- Zn2SiS2 [Cm], (10-2) surface: r²SCAN (remark: may be polar) surface energy γ 1.02 J/m2
- Co$_{2}$P(1 1 1) [Fm$\bar{3}$m], spin polarization neglected: GGA-PBEsol surface energy γ 2.24 J/m2
- Zn$_{9}$Ga$_{4}$Te$_{11}$(3 1 $\bar{1}$) [Pm]: r²SCAN surface energy γ 0.34 J/m2
- LiGaGeO$_{4}$(1 1 2) [P4$_{1}$22]: r²SCAN surface energy γ 1.22 J/m2
- MgSnAsP(0 0 1) [I2$_{1}$2$_{1}$2$_{1}$]: r2SCAN+rVV10 surface energy γ 0.88 J/m2
- ZnRh$_{2}$Se$_{4}$(3 1 1) [Fd$\bar{3}$m]: r2SCAN+rVV10 (remark: may be polar) surface energy γ 1.05 J/m2
- PbSn2PoTe2 [Pnma], (100) surface: r2SCAN+rVV10 surface energy γ 0.23 J/m2
- ErBO$_{3}$(01$\bar{1}$2) [R$\bar{3}$c]: r²SCAN surface energy γ 1.12 J/m2
- Ba$_{4}$Tc$_{6}$O$_{19}$(1 0 0) [I23]: r²SCAN surface energy γ 0.70 J/m2
- La6Mg23Si [Fm-3m], (110) surface: r²SCAN surface energy γ 0.92 J/m2
- ZrCu$_{6}$Ga$_{6}$(0 1 0) [Immm]: r²SCAN surface energy γ 1.43 J/m2
- InGaS$_{2}$(0 0 1) [Pnma]: r2SCAN+rVV10 surface energy γ 0.68 J/m2